HF adsorbed on (112)-oriented, Si-terminated tetragonal WSi$_{2}$ after prior adsorption of 14.5 F atoms/nm², 1.24 nm² cell; rev-vdW-DF2 (remark: the surface itself rearranges; the layer rearranges into a lower form than its reference; the layer has a lower arrangement that the search missed; may include a further rebuilding of the surface); q$_{Bader}$(ads) 0.00 e; adsorption-induced work function shift Δφ -0.12 eV; highest-frequency harmonic mode of the adsorbate 3759 cm^-1
clean (111) surface of palladium, C atom (bonded to H and 2 C, and to Pd of the surface) of intact adsorbed acetylacetone (enol), coverage 0.95 per nm²; r2SCAN ΔSCF on r2SCAN+rVV10 geometries (remark: not checked against measurements); core-level C 1s binding-energy shift (relative to C bonded to H and 2 C in gaseous Hacac, after adding the adsorbate-free surface's work function) -0.73 eV; initial-state part of the C 1s shift (relative to C bonded to H and 2 C in gaseous Hacac, after adding the adsorbate-free surface's work function) 2.30 eV; final-state (screening) part of the C 1s shift (relative to C bonded to H and 2 C in gaseous Hacac, after adding the adsorbate-free surface's work function) -3.03 eV
gaseous SeMePh, name: methyl(phenyl)selenium; r2SCAN-D4//ωB97X-D3(BJ) (remark: not checked against measurements; the ion is at best metastable); AEA (anion consists of loosely bound fragments) -0.01 eV; vertical detachment energy (VDE) of the anion as a loosely bound fragment complex 2.32 eV
Al(CH$_{3}$)$_{3}$F* fragmentation step giving Al(CH$_{3}$)$_{2}$F* + CH$_{3}$* on a RuAl(110) slab with an Al/Ru mixed termination; harmonic transition-state theory on RPBE//rev-vdW-DF2 (remark: a bond is so stretched that an adsorbate may be little more than its pieces); log10(k$_{1}$/s⁻¹), forward step, T = 200 °C 12.7; log10(k$_{1}$/s⁻¹), forward step, T = 300 °C 12.8; log10(k$_{1}$/s⁻¹), forward step, T = 400 °C 12.9
amorphous gallium-zinc oxide (5:1 Ga:Zn), Ga atom (with a share of the trapped electrons; neighbours O at 1.84, 1.84 and 1.87 Å; nearest metal Ga at 2.40 Å; 1.68 Å from the defect) at an O vacancy (charge 0; the missing O was bonded to 2 Ga and 1 Zn; nearest metals Ga at 1.6 Å, Ga at 1.7 Å, Zn at 2.6 Å, Ga at 3.0 Å and Ga at 3.3 Å); HSE06 on r2SCAN geometries (remark: such values missed their lab check; a learned potential made the glass); ⁷¹Ga quadrupole coupling C_Q (eQV_zz/h) -13.1 MHz; asymmetry parameter η of the electric field gradient tensor 0.40
tantalum mononitride (Fm-3m, #225), free-standing (100) nanofilm (thickness 0.66 nm), 3 atomic layers, 300 K, current along [001]; PBEsol + non-self-consistent spin-orbit coupling on rescaled r2SCAN geometries (remark: not checked against measurements); ballistic conductance per unit width G/W 12.2 G₀/nm; ballistic conductance per unit area 1.44 ×10¹⁵ S/m²; ballistic G/A as a fraction of the bulk value 1.02; σ/σ$_{bulk}$ (same constant τ) 0.631
Al$_{7}$BN$_{8}$ (Cm, #8), K$_\text{B}$ defect, an ordered alloy; r2SCAN with HSE06 band edges + a polaron self-interaction correction (remark: not converged with the cell's size); E$_{ZPL}$ (electron capture, initial charge -1) 3.32 eV; lattice reorganization energy λ (e⁻ capture, initial q = -1) 0.78 eV; avg. phonon energy (e⁻ capture at q = -1) 82 meV; lower bound on the Huang–Rhys factor S for electron capture in charge state -1 9.5; configuration-coordinate crossing-point barrier for electron capture by the -1 charge state 2.06 eV; FWHM at 300 K of the luminescence from electron capture by a centre of charge -1 0.62 eV
amorphous phase of ZnSnO$_{3}$, one H2 molecule, at one cell's lowest site, centred 2.29 Å from the nearest atom of the undisturbed glass, closest contact H to O 2.16 Å, at rest; r2SCAN+rVV10 (remark: a learned potential made the glass; for the intact gas, which may also react with the glass; a lower site may be missing); net Bader charge on the molecule -0.02 e; molecular bond length d 0.747 angstrom; displacement of the most displaced atom of the amorphous host 0.21 angstrom; glass strain energy 0.10 eV
α-cristobalite SiO2(101) with 4.9 F per nm², etch step (*O)2SiF2 + Cl2(g) → (*O)SiClF2 + *OCl (Cl2 breaking the Si-O back bond; once the site has reacted with 1 HF), 1.63 nm² cell; HSE06-D3(BJ)//r2SCAN+rVV10 (remark: not checked against measurements); adsorption energy E$_{ads}$ before reaction (negative = exothermic) -0.27 eV; ΔE$_{rxn}$ from isolated reactants to product 1.11 eV; reaction energy from separated reactants to product at the most favorable site found 1.06 eV
4H-carborundum (P6$_{3}$mc, #186), Be$_\text{Si}$–As$_\text{Si}$ complex, 4H polytype, charge 0, spin 1/2, on the hexagonal site of Si and the quasi-cubic site of Si, about C1 symmetry, nucleus: C with 1 Be at 1.82 Å and 3 Si at 1.84 to 1.86 Å, 3.2 Å from the atom with the most spin; DD-PBE0 on HSE06 geometries; isotropic HFCC for ¹³C 9.87 MHz; dipolar part of the ¹³C hyperfine interaction, (A∥ − A$_{iso}$)/2 6.35 MHz; spin density integrated over the atom's Voronoi cell 0.057 electrons
Zn-W co-doped wurtzite GaN with 6.25% Zn and 2.08% W on the cation sites, stress-free, one quasi-random Ga44Zn3WN48 cell, lowest unconstrained path found for polarization reversal in 48 formula units; HSE06 on r2SCAN+rVV10 geometries (remark: not checked against measurements); ferroelectric switching barrier 100.1 meV per formula unit
the gas-phase abstraction Ru(CH2CHCH2)2(cod) + H → Ru(cyclo[CH2CH2CHCHCH2CHCHCH])(CH2CHCH2)2 + H2, cod: 1,5-cyclooctadiene; ωB97X-D3(BJ); C–H interatomic distance for the bond that reacts in the first reactant 1.11 angstrom; Mayer bond order (MBO) of the reactive C–H bond in the first reactant 0.94; q$_{Hirshfeld}$(Ru) in the first reactant 0.40 e; Hirshfeld (stockholder) charge on the carbon atom at the site of reaction in the first reactant -0.08 e